Simulation summary

the gas-phase dissociative ionization e⁻ + WI6 → WI5⁺ + I + 2 e⁻ | PBE0-D3(BJ)//ωB97X-D3(BJ) (remark: not checked against measurements; a ground state's spin is unsure; the neutral has a lower form) | thermodynamic energy threshold E_thr at 0 K 8.63 eV
gas-phase dissociative electron attachment e⁻ + SnMeBr2 → SnMeBr⁻ + Br | ωB97M-V//ωB97X-D3(BJ) (remark: not checked against measurements) | thermodynamic energy threshold E_thr at 0 K 0.67 eV
gas-phase reaction e + SnCl₂Br₂ → SnCl₂Br + Br⁺ + 2e | ωB97M-V//ωB97X-D3(BJ) (remark: not checked against measurements) | thermodynamic energy threshold E_thr at 0 K 14.64 eV
reaction SiH₂(PH₃)(g) + e⁻ → SiH₂⁻(g) + PH₃⁺(g) + e⁻ | ωB97M-V//ωB97X-D3(BJ) (remark: not checked against measurements) | thermodynamic energy threshold E_thr at 0 K 9.79 eV
gas-phase dissociative ionization e⁻ + GaMe2(CF3) → GaMe2 + CF3⁺ + 2 e⁻ | CCSD(T)//ωB97X-D3(BJ) (remark: not checked against measurements) | thermodynamic energy threshold E_thr at 0 K 12.40 eV
the gas-phase dissociative ionization e⁻ + HfCl(NH2) → Hf(NH2) + Cl⁺ + 2 e⁻ | r2SCAN-D4//ωB97X-D3(BJ) (remark: not checked against measurements; the spin-orbit correction may lower a closed shell slightly too much) | thermodynamic energy threshold E_thr at 0 K 18.34 eV
dissociative ionization of gas-phase IrCl(NH₂) by electron impact to give Ir(NH₂)⁺ + Cl + 2e⁻ | CCSD(T)//ωB97X-D3(BJ) (remark: not checked against measurements; a ground state's spin is unsure; spin-contaminated) | thermodynamic energy threshold E_thr at 0 K 12.04 eV
the gas-phase dissociative electron attachment e⁻ + C6F14 → CF3CF2CFCF2CF2CF3 + F⁻, parent molecule: perfluorohexane | r2SCAN-D4//ωB97X-D3(BJ) (remark: not checked against measurements) | thermodynamic energy threshold E_thr at 0 K 1.37 eV
gas-phase ion-pair formation e⁻ + 4-FC6H4NH2 → C6H5FN⁺ (SMILES [NH]c1ccc(F)cc1) + H⁻ + e⁻, parent molecule: 4-fluoroaniline | ωB97M-V//ωB97X-D3(BJ) (remark: not checked against measurements) | thermodynamic energy threshold E_thr at 0 K 10.92 eV
dissociative ionization of gaseous SiCl₂(NH₃) by electron impact to give SiCl₂ + NH₃⁺ + 2 e⁻ | B2GP-PLYP-D3(BJ)//ωB97X-D3(BJ) (remark: not checked against measurements) | thermodynamic energy threshold E_thr at 0 K 10.91 eV
the gas-phase dissociative ionization e⁻ + NbOF → NbO⁺ + F + 2 e⁻ | r2SCAN-D4//ωB97X-D3(BJ) (remark: not checked against measurements) | thermodynamic energy threshold E_thr at 0 K 13.32 eV
electron-attachment-induced fragmentation of vapor-phase TaClBr into TaBr⁻ and neutral Cl | CCSD(T)//ωB97X-D3(BJ) (remark: not checked against measurements; includes a large, rough spin-orbit shift; a ground state's spin is unsure) | thermodynamic energy threshold E_thr at 0 K 3.74 eV